DFT results

Crystal & Space group & Case & Theory & Result \\
\hline
Ag2In2Te3Se & C2 & temperature: 900, bands: hse06, carriers: holes, doping: 19 & AMSET without the carriers' screening of phonons (r2SCAN's bands fitted to HSE06's, with spin-orbit coupling) & AMSET thermopower at 900 K for 10¹⁹ cm⁻³ hole doping 429 uV/K \\
Cr-Rh compound CrRh$_{3}$ & P6$_{3}$/mmc & (0001)-oriented surface & r²SCAN & specific surface energy 2.17 J/m² \\